DFT results

Pu2Ti2O5Te2 (space group I4/mmm)
functional: r2SCAN+rVV10
volume magnetization μ_0M: 0.59 T
Fermi-level spin polarization: 91 %

NiCr11S16 (space group P-1, No. 2)
functional: r2SCAN meta-GGA
volume magnetization μ_0M: 0.55 T
Fermi-level spin polarization: 100 %